| formula | space group | theory | result |
|---|---|---|---|
| GaPSe<sub>2</sub>S<sub>2</sub> | P1 | r²SCAN+rVV10 | mean on-site force constant Φ<sub>ii</sub> of Ga 166 N/m; mean on-site force constant Φ<sub>ii</sub> of P 323 N/m; mean on-site force constant Φ<sub>ii</sub> of Se 139 N/m; mean on-site force constant Φ<sub>ii</sub> of S 157 N/m |
| langasite-type Ba<sub>3</sub>Fe<sub>3</sub>NbSi<sub>2</sub>O<sub>14</sub> | - | r²SCAN+U | mean on-site force constant Φ<sub>ii</sub> of Ba 100 N/m; mean on-site force constant Φ<sub>ii</sub> of Fe 325 N/m; mean on-site force constant Φ<sub>ii</sub> of Nb 404 N/m; mean on-site force constant Φ<sub>ii</sub> of Si 711 N/m; mean on-site force constant Φ<sub>ii</sub> of O 240 N/m |
| RbY<sub>3</sub>F<sub>10</sub> | Fm-3m | r²SCAN | mean on-site force constant Φ<sub>ii</sub> of Rb 44 N/m; mean on-site force constant Φ<sub>ii</sub> of Y 270 N/m; mean on-site force constant Φ<sub>ii</sub> of F 102 N/m |
| KPrPdO<sub>3</sub> | C2/m | r²SCAN | mean on-site force constant Φ<sub>ii</sub> of K 45 N/m; mean on-site force constant Φ<sub>ii</sub> of Pr 200 N/m; mean on-site force constant Φ<sub>ii</sub> of Pd 322 N/m; mean on-site force constant Φ<sub>ii</sub> of O 155 N/m |
| Cs<sub>2</sub>MnO<sub>4</sub> | Pnma | r²SCAN+U | mean on-site force constant Φ<sub>ii</sub> of Cs 34 N/m; mean on-site force constant Φ<sub>ii</sub> of Mn 874 N/m; mean on-site force constant Φ<sub>ii</sub> of O 230 N/m |
| AgZn2MnSe4 | I-42m | r²SCAN | mean on-site force constant Φ<sub>ii</sub> of Ag 60 N/m; mean on-site force constant Φ<sub>ii</sub> of Zn 89 N/m; mean on-site force constant Φ<sub>ii</sub> of Mn 117 N/m; mean on-site force constant Φ<sub>ii</sub> of Se 117 N/m |
| sigma-Ni<sub>2</sub>P<sub>2</sub>O<sub>7</sub> | - | r²SCAN+U | mean on-site force constant Φ<sub>ii</sub> of Ni 173 N/m; mean on-site force constant Φ<sub>ii</sub> of P 1010 N/m; mean on-site force constant Φ<sub>ii</sub> of O 375 N/m |
| LiCdBO<sub>3</sub> | P-1 | r²SCAN | mean on-site force constant Φ<sub>ii</sub> of Li 88 N/m; mean on-site force constant Φ<sub>ii</sub> of Cd 150 N/m; mean on-site force constant Φ<sub>ii</sub> of B 603 N/m; mean on-site force constant Φ<sub>ii</sub> of O 309 N/m |
| double perovskite Ca₂CoReO₆ | - | r²SCAN+U | mean on-site force constant Φ<sub>ii</sub> of Ca 116 N/m; mean on-site force constant Φ<sub>ii</sub> of Co 153 N/m; mean on-site force constant Φ<sub>ii</sub> of Re 653 N/m; mean on-site force constant Φ<sub>ii</sub> of O 189 N/m |
| α-CsHF2 | I4/mcm | r²SCAN | mean on-site force constant Φ<sub>ii</sub> of Cs 36 N/m; mean on-site force constant Φ<sub>ii</sub> of H 98 N/m; mean on-site force constant Φ<sub>ii</sub> of F 113 N/m |
| orthorhombic PrScO<sub>3</sub> | - | r²SCAN | mean on-site force constant Φ<sub>ii</sub> of Pr 204 N/m; mean on-site force constant Φ<sub>ii</sub> of Sc 270 N/m; mean on-site force constant Φ<sub>ii</sub> of O 163 N/m |
| Zn<sub>3</sub>MnS<sub>4</sub> | P3m1 | r²SCAN | mean on-site force constant Φ<sub>ii</sub> of Zn 108 N/m; mean on-site force constant Φ<sub>ii</sub> of Mn 121 N/m; mean on-site force constant Φ<sub>ii</sub> of S 148 N/m |
| CsYZnTe<sub>3</sub> | Cmcm | r²SCAN+rVV10 | mean on-site force constant Φ<sub>ii</sub> of Cs 26 N/m; mean on-site force constant Φ<sub>ii</sub> of Y 98 N/m; mean on-site force constant Φ<sub>ii</sub> of Zn 72 N/m; mean on-site force constant Φ<sub>ii</sub> of Te 86 N/m |
| Tl3VSe4 | I-43m | r²SCAN+rVV10 | mean on-site force constant Φ<sub>ii</sub> of Tl 27 N/m; mean on-site force constant Φ<sub>ii</sub> of V 330 N/m; mean on-site force constant Φ<sub>ii</sub> of Se 97 N/m |
| LiPdIn<sub>2</sub> | Fm-3m | r²SCAN | mean on-site force constant Φ<sub>ii</sub> of Li 40 N/m; mean on-site force constant Φ<sub>ii</sub> of Pd 67 N/m; mean on-site force constant Φ<sub>ii</sub> of In 90 N/m |
| φ-Mn<sub>3</sub>Al<sub>10</sub> | - | r²SCAN | mean on-site force constant Φ<sub>ii</sub> of Mn 188 N/m; mean on-site force constant Φ<sub>ii</sub> of Al 113 N/m |
| Na<sub>2</sub>PdCl<sub>4</sub> | P4/ncc | r²SCAN | mean on-site force constant Φ<sub>ii</sub> of Na 33 N/m; mean on-site force constant Φ<sub>ii</sub> of Pd 220 N/m; mean on-site force constant Φ<sub>ii</sub> of Cl 80 N/m |
| SrPtSb | P-6m2 | r²SCAN+rVV10 | mean on-site force constant Φ<sub>ii</sub> of Sr 57 N/m; mean on-site force constant Φ<sub>ii</sub> of Pt 112 N/m; mean on-site force constant Φ<sub>ii</sub> of Sb 148 N/m |
| Ag<sub>2</sub>PdPt<sub>3</sub>S<sub>8</sub> | P2/m | r²SCAN | mean on-site force constant Φ<sub>ii</sub> of Ag 56 N/m; mean on-site force constant Φ<sub>ii</sub> of Pd 270 N/m; mean on-site force constant Φ<sub>ii</sub> of Pt 299 N/m; mean on-site force constant Φ<sub>ii</sub> of S 170 N/m |
| ordered ZnSe<sub>0.875</sub>S<sub>0.125</sub> | F-43m | r²SCAN | mean on-site force constant Φ<sub>ii</sub> of Zn 100 N/m; mean on-site force constant Φ<sub>ii</sub> of Se 144 N/m; mean on-site force constant Φ<sub>ii</sub> of S 134 N/m |
| Ga<sub>2</sub>AlCrSe<sub>6</sub> | C2/c | r²SCAN | mean on-site force constant Φ<sub>ii</sub> of Ga 149 N/m; mean on-site force constant Φ<sub>ii</sub> of Al 107 N/m; mean on-site force constant Φ<sub>ii</sub> of Cr 156 N/m; mean on-site force constant Φ<sub>ii</sub> of Se 130 N/m |
| In<sub>3</sub>O<sub>3</sub>(PO<sub>4</sub>) | R3m | r²SCAN | mean on-site force constant Φ<sub>ii</sub> of In 302 N/m; mean on-site force constant Φ<sub>ii</sub> of P 944 N/m; mean on-site force constant Φ<sub>ii</sub> of O 289 N/m |
| C2H3BF4LiN | P21/c | r²SCAN+rVV10 | mean on-site force constant Φ<sub>ii</sub> of Li 77 N/m; mean on-site force constant Φ<sub>ii</sub> of B 604 N/m; mean on-site force constant Φ<sub>ii</sub> of C 879 N/m; mean on-site force constant Φ<sub>ii</sub> of N 693 N/m; mean on-site force constant Φ<sub>ii</sub> of H 226 N/m; mean on-site force constant Φ<sub>ii</sub> of F 226 N/m |
| NbIrSi | Pnma | r²SCAN | mean on-site force constant Φ<sub>ii</sub> of Nb 198 N/m; mean on-site force constant Φ<sub>ii</sub> of Ir 270 N/m; mean on-site force constant Φ<sub>ii</sub> of Si 243 N/m |